Computed values

triclinic Ga8P8Se31S (#1) was studied in optB86b-vdW, where its ΔHf equals -0.24 eV/atom. MgTi11O20 (Cm) was studied in r2SCAN+U, where its magnetization M equals 0.00 μB per atom. chalcopyrite BeSiAs2 was studied in r2SCAN+rVV10, where its density ρ equals 4.13 g/cm³, its formation energy with respect to competing phases equals -117 meV/atom and its E_coh per atom equals 4.00 eV/atom. Within RPBE, a (011)-oriented orthorhombic In3AsSe2 surface (#71) (remark: on (011), O next to In, H to Se) is found to have a RPBE energy barrier for dissociative chemisorption of H2O(g) of 0.86 eV, an activation barrier Ea for H2O(ads) dissociation calculated with the RPBE functional of 1.00 eV, a transition-state energy ETS for dissociative adsorption of H2O with the RPBE functional of 0.863 eV and a RPBE dissociative adsorption energy of H2O (adjacent fragments) of 0.75 eV. orthorhombic In5As3S3 (#25) was studied in r²SCAN, where its G equals 16 GPa and its Young modulus equals 41 GPa. Within r²SCAN, hexagonal Nb3Se4 (#176) is found to have a bulk modulus B0 of 77 GPa. Within r2SCAN+rVV10, cubic GaPdCu2 (#216) is found to have a magnetization M of 0.00 μB per atom. a (331)-oriented C15 Ir2Nd surface was studied in r²SCAN, where its surface energy equals 1.94 J/m^2. orthorhombic CdMg7Ca24O32 (#69) was studied in r2SCAN0, where its theoretical Eg equals 6.70 eV. tetragonal VNbO5 (#129) was studied in an optimally tuned hybrid (PBE-based), where its tuned fraction of short-range exact exchange equals 20.9 % and its second central moment of the Wannier function used in the tuning procedure equals 1.20 Å². Within r²SCAN, monoclinic TiZr2O6 (#14) is found to have an electronic contribution to the dielectric constant from r2SCAN of 5.31. a (110)-oriented monoclinic AuAgO2 surface (#14) was studied in r²SCAN, where its surface energy equals 1.03 J/m^2. A neutral tellurium-site vacancy in tetragonal Ga2BeTe4 (#82) was studied in r2SCAN+rVV10, where its M_tot(with vacancy) − M_tot(pristine) equals 0.00 Bohr magnetons. The (100) surface of RbPdCd3 (Imma) was studied in r²SCAN (remark: perhaps lowered by a distortion), where its surface energy equals 0.50 J/m^2. tetragonal Ni8FeLaGe4 (#140) was studied in r²SCAN, where its atomic volume equals 13.3 Å^3/atom. The (114) surface of WCr2 (I4/mmm) (no spin) was studied in r²SCAN, where its work function equals 4.11 eV.